Calculated properties

Tungsten incorporated on the titanium sublattice (W_Ti) (7-fold site) in Ti₅Se₄ (space group No. 87) (1 of 15 replaced) was studied in HSE06, where its electronic density of states near the Fermi level (within about 0.4 eV) equals 0.449 states/eV per atom.
Within PBEsol, a neutral gold vacancy (V_Au) (next to 6 Ba and 1 Pt) in ZnAu₂PtBa₆ (space group No. 146) (30-atom supercell, referenced to the pure elements) is found to have a formation energy E_f of 1.14 eV.
Within r2SCAN, PbTe₂ (space group No. 58) is found to have a cell parameter a of 6.220 Å, a lattice parameter b of 7.925 Å, a length of lattice vector c of 4.814 Å, a crystal density of 6.471 g/cc, a mean nearest-neighbor separation of 2.923 Å and a shortest interatomic distance d_min of 2.756 Å.
Within LDA, the (110) surface of bcc Fe (space group Im-3m) (9.9 Å film) is found to have a surface energy per unit area of 3.19 J/m2. Experiment gives Fe (Im-3m) a mean surface energy of 2.1 J/m² (generally measured just below the melting point).